- amorphous InGaZnO_x (In/Ga/Zn molar ratio 1/4/1), In atom (bonded to 6 O at 2.12 to 2.27 Å), pristine, quenched model 7: LAK on r2SCAN geometries (remark: such values missed their lab check, which had only other elements; a learned potential made the glass) nuclear quadrupole interaction constant C_Q(¹¹⁵In) 114 MHz
- amorphous InGaZnO_x (In/Ga/Zn molar ratio 4/1/1), In atom (bonded to 6 O; 2.76 Å from the defect) at interstitial H (charge +1; as a hydroxyl; nearest metals In at 2.5 Å, In at 2.5 Å, In at 2.8 Å, In at 3.0 Å and In at 3.3 Å): LAK on r2SCAN geometries (remark: such values missed their lab check, which had only other elements; a learned potential made the glass) nuclear quadrupole interaction constant C_Q(¹¹⁵In) 186 MHz
- In-Ga-O in the amorphous phase (In:Ga at. ratio 1:1), In atom (bonded to 6 O at 2.10 to 2.24 Å), pristine, quenched model 8: r2SCAN with semicore states (remark: such values missed their lab check, which had only other elements; a learned potential made the glass) nuclear quadrupole interaction constant C_Q(¹¹⁵In) -107 MHz
- amorphous InGaZnO_x (In/Ga/Zn molar ratio 2/1/1), In atom (bonded to 6 O; 3.47 Å from the defect) at an O vacancy holding two H (charge 0; as two H on metals; the missing O was bonded to 1 In, 2 Ga and 1 Zn; nearest metals Ga at 1.7 Å, Zn at 1.8 Å, In at 2.2 Å, Ga at 3.1 Å and In at 3.7 Å): DFT (r2SCAN) (remark: such values missed their lab check, which had only other elements; a learned potential made the glass) nuclear quadrupole interaction constant C_Q(¹¹⁵In) 197 MHz, asymmetry parameter η of the electric field gradient tensor 0.82
- amorphous InGaZnO_x (In/Ga/Zn molar ratio 2/1/3), In atom (with a share of the trapped electrons; neighbours O at 2.12, 2.37, 2.39, 2.40 and 2.50 Å; nearest metal Zn at 2.70 Å; 2.66 Å from the defect) at interstitial H (charge -1; as a hydroxyl; nearest metals Zn at 2.5 Å, Zn at 2.5 Å, In at 2.7 Å, Ga at 2.7 Å and Zn at 3.2 Å): HSE06 on r2SCAN geometries (remark: such values missed their lab check, which had only other elements; a learned potential made the glass; it may ionize in a larger cell; metals trap two of the electrons, and in HSE06 such forms are almost never as stable as charge +1) nuclear quadrupole interaction constant C_Q(¹¹⁵In) -244 MHz, asymmetry parameter η of the electric field gradient tensor 0.38
- In-Zn-O in the amorphous phase (In:Zn at. ratio 1:2), In atom (bonded to 5 O; to 6 O without the defect; 2.88 Å from the defect) at interstitial H (charge -1; as a hydroxyl; nearest metals Zn at 2.2 Å, Zn at 2.5 Å, Zn at 2.6 Å, In at 2.8 Å and In at 2.9 Å): HSE06 on r2SCAN geometries (remark: such values missed their lab check, which had only other elements; a learned potential made the glass; it may ionize in a larger cell; metals trap two of the electrons, and in HSE06 such forms are almost never as stable as charge +1) nuclear quadrupole interaction constant C_Q(¹¹⁵In) -246 MHz
- In-Zn-O in the amorphous phase (In:Zn at. ratio 5:1), In atom (bonded to 6 O; 3.86 Å from the defect) at interstitial H (charge -1; as a hydroxyl; nearest metals Zn at 2.5 Å, Zn at 2.6 Å, In at 2.7 Å, In at 2.7 Å and In at 2.8 Å): DFT (r2SCAN) (remark: such values missed their lab check, which had only other elements; a learned potential made the glass; it may ionize in a larger cell; metals trap two of the electrons, and in HSE06 such forms are almost never as stable as charge +1) nuclear quadrupole interaction constant C_Q(¹¹⁵In) 135 MHz, asymmetry parameter η of the electric field gradient tensor 0.88
- amorphous InGaZnO_x (In/Ga/Zn molar ratio 2/3/1), In atom (bonded to 6 O at 2.10 to 2.47 Å), pristine, quenched model 8: LAK on r2SCAN geometries (remark: such values missed their lab check, which had only other elements; a learned potential made the glass) nuclear quadrupole interaction constant C_Q(¹¹⁵In) 224 MHz
- In-Ga-O in the amorphous phase (In:Ga at. ratio 3:1), In atom (bonded to 5 O at 2.06 to 2.16 Å) (the higher in coupling of 2 such), pristine, quenched model 7: r2SCAN with semicore states (remark: such values missed their lab check, which had only other elements; a learned potential made the glass) nuclear quadrupole interaction constant C_Q(¹¹⁵In) 323 MHz
- amorphous InGaZnO_x (In/Ga/Zn molar ratio 3/1/1), In atom (bonded to 5 O; to 6 O without the defect; 3.93 Å from the defect) at an O vacancy holding one H (charge -1; as H on metal; the missing O was bonded to 3 In and 1 Ga; nearest metals Ga at 1.6 Å, In at 1.8 Å, In at 2.3 Å, In at 2.7 Å and In at 3.4 Å): LAK on r2SCAN geometries (remark: such values missed their lab check, which had only other elements; a learned potential made the glass; metals trap two of the electrons, and in HSE06 such forms are almost never as stable as charge +1) nuclear quadrupole interaction constant C_Q(¹¹⁵In) 214 MHz
- In-Zn-O in the amorphous phase (In:Zn at. ratio 2:1), In atom (neighbours O at 2.03, 2.07, 2.15, 2.22 and 2.37 Å; nearest metal In at 3.24 Å; 2.33 Å from the defect) at an O vacancy (charge +2; the missing O was bonded to 3 In; nearest metals In at 2.3 Å, In at 2.7 Å, In at 2.8 Å, Zn at 2.9 Å and Zn at 3.0 Å): DFT (r2SCAN) (remark: such values missed their lab check, which had only other elements; a learned potential made the glass; includes a lasting rearrangement of the glass) nuclear quadrupole interaction constant C_Q(¹¹⁵In) -361 MHz, asymmetry parameter η of the electric field gradient tensor 0.16
- amorphous InGaZnO4 (a-InGaZnO4), In atom (bonded to 5 O; 3.78 Å from the defect) at an O vacancy holding one H (charge -1; as H on metal; the missing O was bonded to 1 In and 2 Ga; nearest metals Ga at 1.7 Å, Ga at 1.8 Å, In at 2.4 Å, Zn at 2.8 Å and Zn at 3.2 Å): DFT (r2SCAN) (remark: such values missed their lab check, which had only other elements; a learned potential made the glass; metals trap two of the electrons, and in HSE06 such forms are almost never as stable as charge +1) nuclear quadrupole interaction constant C_Q(¹¹⁵In) 220 MHz, asymmetry parameter η of the electric field gradient tensor 0.83
- In-Ga-O in the amorphous phase (In:Ga at. ratio 2:1), In atom (with a share of the trapped electrons; neighbours O at 2.16, 2.18, 2.25, 2.39 and 2.46 Å; nearest metal In at 2.81 Å; 3.01 Å from the defect) at interstitial H (charge -1; as a hydroxyl; nearest metals Ga at 2.4 Å, In at 2.5 Å, In at 2.6 Å, In at 2.6 Å and In at 2.9 Å): DFT (r2SCAN) (remark: such values missed their lab check, which had only other elements; a learned potential made the glass; it may ionize in a larger cell; metals trap two of the electrons, and in HSE06 such forms are almost never as stable as charge +1) nuclear quadrupole interaction constant C_Q(¹¹⁵In) -212 MHz, asymmetry parameter η of the electric field gradient tensor 0.73
- amorphous InGaZnO_x (In/Ga/Zn molar ratio 1/2/1), In atom (bonded to 4 O; to 5 O without the defect; 3.40 Å from the defect) at an O vacancy (charge 0; the missing O was bonded to 1 In, 1 Ga and 1 Zn; nearest metals In at 1.3 Å, Ga at 1.7 Å, Zn at 3.2 Å, In at 3.4 Å and Zn at 3.5 Å): LAK on r2SCAN geometries (remark: such values missed their lab check, which had only other elements; a learned potential made the glass; includes a lasting rearrangement of the glass) nuclear quadrupole interaction constant C_Q(¹¹⁵In) -207 MHz
- In-Ga-O in the amorphous phase (In:Ga at. ratio 1:2), In atom (with a share of the trapped electrons; neighbours O at 2.16, 2.23, 2.31, 2.31 and 2.51 Å; nearest metal Ga at 2.61 Å; 3.75 Å from the defect) at interstitial H (charge -1; as a hydroxyl; nearest metals Ga at 2.3 Å, In at 2.5 Å, In at 2.5 Å, In at 2.8 Å and Ga at 3.1 Å): HSE06 on r2SCAN geometries (remark: such values missed their lab check, which had only other elements; a learned potential made the glass; metals trap two of the electrons, and in HSE06 such forms are almost never as stable as charge +1; includes a lasting rearrangement of the glass) nuclear quadrupole interaction constant C_Q(¹¹⁵In) -276 MHz, asymmetry parameter η of the electric field gradient tensor 0.81
- amorphous In2O3, In atom (neighbours O at 2.11, 2.12, 2.12 and 2.13 Å; H at 2.05 Å; nearest metal In at 3.27 Å; 2.05 Å from the defect) at interstitial H (charge -1; as H on metal; nearest metals In at 2.0 Å, In at 2.1 Å, In at 2.4 Å, In at 2.8 Å and In at 3.3 Å): HSE06 on r2SCAN geometries (remark: such values missed their lab check, which had only other elements; a learned potential made the glass; usually not the lowest form at this charge) nuclear quadrupole interaction constant C_Q(¹¹⁵In) 305 MHz, asymmetry parameter η of the electric field gradient tensor 0.30
- amorphous InGaZnO_x (In/Ga/Zn molar ratio 5/1/6), In atom (bonded to 6 O; 3.06 Å from the defect) at interstitial H (charge +1; as a hydroxyl; nearest metals Zn at 2.5 Å, Zn at 2.5 Å, Zn at 2.5 Å, Zn at 2.6 Å and Zn at 2.8 Å): HSE06 on r2SCAN geometries (remark: such values missed their lab check, which had only other elements; a learned potential made the glass; includes a lasting rearrangement of the glass; the sign means little, as η is near 1) nuclear quadrupole interaction constant C_Q(¹¹⁵In) 230 MHz
- In-Ga-O in the amorphous phase (In:Ga at. ratio 1:5), In atom (bonded to 6 O at 2.12 to 2.40 Å), pristine, quenched model 7: LAK on r2SCAN geometries (remark: such values missed their lab check, which had only other elements; a learned potential made the glass) nuclear quadrupole interaction constant C_Q(¹¹⁵In) 125 MHz
- amorphous In-Ga-Zn oxide (In:Ga:Zn = 5:1:3), In atom (bonded to 6 O; 3.71 Å from the defect) at an O vacancy with one H 2.4 Å away (charge -1; as H on metal; the missing O was bonded to 2 In, 1 Ga and 1 Zn; the metals nearest to the vacant site are In at 1.5 Å, In at 1.8 Å, Zn at 2.6 Å, Ga at 2.9 Å and Zn at 3.7 Å): LAK on r2SCAN geometries (remark: such values missed their lab check, which had only other elements; a learned potential made the glass; it may ionize in a larger cell; metals trap two of the electrons, and in HSE06 such forms are almost never as stable as charge +1) nuclear quadrupole interaction constant C_Q(¹¹⁵In) 128 MHz
- amorphous InGaZnO_x (In/Ga/Zn molar ratio 1/3/2), In atom (neighbours O at 2.07, 2.14, 2.14 and 2.21 Å; H at 1.84 Å; nearest metal Ga at 2.98 Å; 1.84 Å from the defect) at interstitial H (charge -1; as H on metal; nearest metals In at 1.8 Å, In at 2.3 Å, Ga at 2.4 Å, Ga at 2.7 Å and Ga at 3.1 Å): LAK on r2SCAN geometries (remark: such values missed their lab check, which had only other elements; a learned potential made the glass; usually not the lowest form at this charge; includes a lasting rearrangement of the glass) nuclear quadrupole interaction constant C_Q(¹¹⁵In) 181 MHz, asymmetry parameter η of the electric field gradient tensor 0.70
- amorphous InGaZnO_x (In/Ga/Zn molar ratio 3/2/1), In atom (bonded to 6 O; 3.73 Å from the defect) at interstitial H (charge -1; as H on metal; nearest metals Ga at 1.6 Å, Ga at 2.9 Å, In at 3.0 Å, Zn at 3.5 Å and Ga at 3.5 Å): LAK on r2SCAN geometries (remark: such values missed their lab check, which had only other elements; a learned potential made the glass; usually not the lowest form at this charge; the sign means little, as η is near 1) nuclear quadrupole interaction constant C_Q(¹¹⁵In) 159 MHz
- amorphous InGaZnO_x (In/Ga/Zn molar ratio 2/1/2), In atom (bonded to 6 O; to 5 O without the defect; 3.71 Å from the defect) at an O vacancy (charge +2; the missing O was bonded to 3 In; nearest metals In at 2.3 Å, In at 2.4 Å, In at 2.5 Å, Zn at 3.2 Å and In at 3.4 Å): HSE06 on r2SCAN geometries (remark: such values missed their lab check, which had only other elements; a learned potential made the glass; includes a lasting rearrangement of the glass) nuclear quadrupole interaction constant C_Q(¹¹⁵In) -244 MHz
- amorphous In-Zn oxide (In:Zn = 1:1), In atom (bonded to 5 O; 3.41 Å from the defect) at an O vacancy (charge 0; the missing O was bonded to 1 In and 2 Zn; nearest metals In at 1.2 Å, Zn at 1.8 Å, Zn at 1.8 Å, In at 3.4 Å and Zn at 3.5 Å): DFT (r2SCAN) (remark: such values missed their lab check, which had only other elements; a learned potential made the glass) nuclear quadrupole interaction constant C_Q(¹¹⁵In) -149 MHz, asymmetry parameter η of the electric field gradient tensor 0.62
- amorphous InGaZnO_x (In/Ga/Zn molar ratio 10/1/1), In atom (bonded to 6 O; to 5 O without the defect; 2.84 Å from the defect) at an O vacancy holding two H (charge +2; as one H on metal and a hydroxyl; the missing O was bonded to 2 In and 1 Ga; nearest metals Ga at 1.8 Å, In at 2.0 Å, In at 2.3 Å, In at 3.2 Å and In at 3.5 Å): LAK on r2SCAN geometries (remark: such values missed their lab check, which had only other elements; a learned potential made the glass) nuclear quadrupole interaction constant C_Q(¹¹⁵In) -197 MHz